{"compound": "Na4HgP2", "space_group": "R-3m", "system": "-1.5% uniaxial strain along [0001]", "method": "PBEsol", "remark": "doubtful", "ε(0)": 9.7}
{"compound": "tetragonal calcium thioaluminate", "space_group": "I422", "method": "PBEsol", "ε(0)": 12.3}
{"compound": "Cs3RbOI2", "space_group": "Immm", "method": "PBEsol", "remark": "doubtful", "ε(0)": 9.2}
{"compound": "monoclinic C₁₃H₁₁Br₂N₂Sb", "space_group": "Cm", "method": "PBEsol", "ε(0)": 5.1}
{"compound": "SbScO3", "space_group": "R3m", "method": "PBEsol", "ε(0)": 12.8}
{"compound": "tetragonal GeSiO₄", "space_group": "I4₁md", "system": "-3% biaxial strain in the (001) plane", "method": "PBEsol", "ε(0)": 11.5}
{"compound": "rhombohedral Ba₂AsBr", "space_group": "R3̄m", "method": "PBEsol", "remark": "doubtful", "ε(0)": 15.4}
{"compound": "scheelite-type rubidium perrhenate", "system": "+3% biaxial strain in the (100) plane, other dimensions held", "method": "PBEsol", "ε(0)": 6.0}
{"compound": "rhombohedral CrMg₃O₆", "space_group": "R3", "method": "PBEsol", "remark": "doubtful", "ε(0)": 26.3}
{"compound": "rhombohedral NaNCO", "space_group": "R3m", "system": "-1.2% biaxial strain in the (0001) plane", "method": "PBEsol", "ε(0)": 4.3}
{"compound": "hexagonal Sc₂TlRbTe₄", "space_group": "P6̄m2", "method": "GAM", "remark": "doubtful", "ε(0)": 28.0}
{"compound": "tetragonal ZnLiBN₂", "space_group": "I4̄m2", "method": "PBEsol", "ε(0)": 6.8}
{"compound": "InAl4N5", "space_group": "Imm2", "method": "PBEsol", "ε(0)": 9.3}
{"compound": "rhombohedral PbCdSSe", "space_group": "R3m", "system": "on the lattice of MgPbSSe", "method": "PBEsol", "remark": "doubtful", "ε(0)": 47.4}
{"compound": "tetragonal BeNaAs", "space_group": "P4/nmm", "method": "PBEsol", "ε(0)": 13.7}
{"compound": "LiNCO", "space_group": "R3m", "method": "PBEsol", "ε(0)": 8.3}
{"compound": "tetragonal Al₃CuAs₂Te₂", "space_group": "P4̄m2", "method": "PBEsol", "remark": "doubtful", "ε(0)": 11.9}
{"compound": "trigonal Zn₃HgS₄", "space_group": "P3m1", "system": "+2% biaxial strain in the (0001) plane", "method": "r2SCAN", "ε(0)": 11.2}
{"compound": "rhombohedral lithium bismuthate", "space_group": "R3c", "method": "PBEsol", "remark": "doubtful", "ε(0)": 18.1}
{"compound": "trigonal BiBaAsO₆", "space_group": "P312", "method": "PBEsol", "ε(0)": 12.5}
{"compound": "tetragonal CdPbSe₂", "space_group": "I4̄2d", "method": "PBEsol", "ε(0)": 12.4}
{"compound": "hexagonal SrHOBr", "space_group": "P6₃mc", "method": "PBEsol", "ε(0)": 7.0}
{"compound": "monoclinic GaCsSe₂", "space_group": "C2/c", "method": "PBEsol", "ε(0)": 9.1}
{"compound": "trigonal TiInNaF₆", "space_group": "P312", "method": "PBEsol", "ε(0)": 12.4}